Computed values

compound	space group	case	theory	DOS near EF (about ±0.4 eV) [states/eV per atom]
Hf₂Si	I4/mcm	sodium at the silicon position (Na(Si)), site fraction 1/8	MVS	0.410